Computed values

Task: estimate the r2SCAN meta-GGA result for Cu4Al (P213) (+1% biaxial strain in the (110) plane).
Answer: mass per unit volume 7.567 g/cm3, mean NN distance 2.452 angstrom, minimum distance from Al to its nearest neighbors 2.359 angstrom, longest Al bond length in the first coordination shell 2.677 angstrom and relative change in the (110) interplanar spacing -0.911 %

Q: What does r2SCAN meta-GGA give for WPb₃O₆ (Fm-3m)?
A: The mass per unit volume is 9.390 g/cm3, the mean NN distance is 2.191 angstrom, the lattice parameter a is 8.607 angstrom and the first-shell ⟨d⟩ at the Pb site is 2.919 angstrom.

Q: What does r2SCAN meta-GGA give for Ir₂Fe₂TiZrSi₂ (P-4m2)?
A: The mass per unit volume is 10.59 g/cm3, the mean NN distance is 2.567 angstrom, the lattice parameter a is 4.053 angstrom, the unit cell dimension c is 6.597 angstrom and the average distance from the Si site to its 8 nearest neighbors is 2.615 angstrom.

Task: estimate the r2SCAN meta-GGA result for NiHfSr₂O₆ (P4/mmm) (67% unlike-species pairs, P4/mmm ordering).
Answer: mass per unit volume 6.913 g/cm3 and mean NN distance 2.082 angstrom